Calculated properties

Within r2SCAN, against HSE06's band edges, Te on I's site in KSr4P2I3 (Immm) is found to have an energy separation between the deepest defect level and the nearest band edge of 0.54 eV, an acceptor ionization energy ΔEA from the valence band edge of 0.54 eV and a classical energy barrier to non-radiative capture at the defect of 1.29 eV.